Computed values

crystal  space group  system  theory  remark  result  measured
ZnCd3STe3  Cm, #8  -  DFT (r2SCAN)  doubtful  mean clamped-ion dielectric constant 7.227; mean long-wavelength refractive index 2.688  -
CsBe4As3  P4/mmm, #123  -  DFT (PBEsol)  doubtful  mean clamped-ion dielectric constant 9.238; mean long-wavelength refractive index 3.039  -
MgZnSb2O7  C2, #5  -  PBEsol+D3(BJ)  -  mean clamped-ion dielectric constant 3.746; mean long-wavelength refractive index 1.935  -
Ga4Se3S5  P1, #1  ε_biax = -2.4% in the (001) plane  DFT (PBEsol)  doubtful  mean clamped-ion dielectric constant 8.765; mean long-wavelength refractive index 2.961  -
LaNbSe4  P2/c, #13  -  DFT (r2SCAN)  doubtful  mean clamped-ion dielectric constant 11.23; mean long-wavelength refractive index 3.351  -
KAlS2  C2/c, #15  -  r²SCAN+D3(BJ)  -  mean clamped-ion dielectric constant 3.275; mean long-wavelength refractive index 1.810  -
CdScInO4  Imma  -  DFT (r2SCAN)  -  mean clamped-ion dielectric constant 4.219; mean long-wavelength refractive index 2.054  -
LiAgCaPbBr6  R3, #146  -  DFT (PBEsol)  -  mean clamped-ion dielectric constant 4.374; mean long-wavelength refractive index 2.091; signed birefringence (n_ε − n_ω) -0.015  -
BaPb2V6O18  C2, #5  -  DFT (PBEsol)  -  mean clamped-ion dielectric constant 4.502; mean long-wavelength refractive index 2.122  -
YHOSe  P21/m, #11  -  DFT (r2SCAN)  -  mean clamped-ion dielectric constant 4.994; mean long-wavelength refractive index 2.235  -
Rb2Na3LiH6  C2, #5  -  r²SCAN+D3(BJ)  -  mean clamped-ion dielectric constant 2.855; mean long-wavelength refractive index 1.690  -
CaAg2Se2  P-3m1  -  DFT (r2SCAN)  doubtful  mean clamped-ion dielectric constant 7.257; mean long-wavelength refractive index 2.694  -
NaZn2AlSe3S  Cm, #8  -  DFT (r2SCAN)  -  mean clamped-ion dielectric constant 5.175; mean long-wavelength refractive index 2.275  -
CsRbHfBr4I2  Cm, #8  -  DFT (LDA)  -  mean clamped-ion dielectric constant 3.661; mean long-wavelength refractive index 1.913  -
LaLu3S4F4  Imm2, #44  -  DFT (PBEsol)  -  mean clamped-ion dielectric constant 6.007; mean long-wavelength refractive index 2.451  -
chalcopyrite AgGaS2  I-42d  -  DFT (PBEsol)  doubtful  mean clamped-ion dielectric constant 7.591; mean long-wavelength refractive index 2.755  electronic permittivity 5.7 (chalcopyrite), refractive index 2.32 (chalcopyrite)
BaIn2O4  P6322, #182  -  r²SCAN+D3(BJ)  -  mean clamped-ion dielectric constant 3.696; mean long-wavelength refractive index 1.923  -
RaCaBr4  C2/m, #12  -  DFT (r2SCAN)  -  mean clamped-ion dielectric constant 3.173; mean long-wavelength refractive index 1.781  -
Mg2ZnN2  C2/m, #12  -  DFT (PBEsol)  doubtful  mean clamped-ion dielectric constant 6.203; average κ_L at 300 K 8.162 W/m-K; isotopically pure lattice thermal conductivity κ_pure at 300 K, averaged over x, y and z 8.382 W/m-K; mean long-wavelength refractive index 2.490  -
KNaTeBr6  P312  +1% uniaxial strain along [11-20], other dimensions held  DFT (PBEsol)  -  mean clamped-ion dielectric constant 3.508; mean long-wavelength refractive index 1.873  -
ZrSn3O8  I-42m, #121  -  DFT (PBEsol)  -  mean clamped-ion dielectric constant 5.392; mean long-wavelength refractive index 2.322; signed birefringence (n_ε − n_ω) -0.076  -
Cs4Br2IClF4  Amm2, #38  -  DFT (PBEsol)  -  mean clamped-ion dielectric constant 2.943; mean long-wavelength refractive index 1.716  -
SnO2  Ibam, #72  -  DFT (r2SCAN)  -  mean clamped-ion dielectric constant 3.413; mean long-wavelength refractive index 1.847  SnO2 (P42/mnm): electronic permittivity 4.1 (approximate value); SnO2 (rutile, P42/mnm): refractive index 2 (approximate)
CsGaSe2  C2, #5  -  r²SCAN+D3(BJ)-ATM  -  mean clamped-ion dielectric constant 3.608; mean long-wavelength refractive index 1.899  -